Compound, Symmetry, Case, Functional, Remark, Mean density of states in a window of roughly ±0.2 eV centred on EF [states/eV per atom]
scandium rhodium boride (Sc2Rh6B), "Fm-3m, No. 225", -, r2SCAN, -, 0.602
LaIrIn4, Pmma, "(001) surface, 14.9 Å film", r2SCAN+SOC, -, 0.399
intermetallic TaIr2Ga, -, "thin (100)-oriented layer, ~8 Å thick ({110} of the parent tetragonal lattice)", r2SCAN, doubtful, 0.620
technetium chloride (TcCl3), "C2/m, No. 12", "two-dimensional (2D) nanosheet, thickness of 2 layers", TASK, -, 0.816